gas-phase dissociative ionization e⁻ + SiH3(NHtBu) → SiH2(NHtBu) + H⁺ + 2 e⁻ by ωB97M-V//ωB97X-D3(BJ) (remark: not checked against measurements) -> thermodynamic energy threshold E_thr at 0 K 17.30 eV